DFT results

With r2SCAN, we obtain for a Zn atom (with a share of the trapped electrons; neighbours O at 2.08, 2.09 and 2.12 Å; nearest metal Ga at 2.38 Å; 4.52 Å from the defect) at interstitial H (charge -1; as a hydroxyl; nearest metals Zn at 2.5 Å, Ga at 2.7 Å, Ga at 2.8 Å, Zn at 2.8 Å and In at 2.9 Å) in a-InGaZnO₄ (cooling rate 3 K/ps) (remark: not checked against measurements; a learned potential made the glass; metals trap two of the electrons, and in HSE06 such forms are almost never as stable as charge +1; without the cell's charged background, about 0.2 eV higher per unit of positive charge; with the core hole its sign may differ) a Zn 1s BE shift (initial state only) vs. mean Zn BE of the defect-free film of 0.75 eV and a defect-induced initial-state shift in the Zn 1s binding energy of the same atom of 0.69 eV.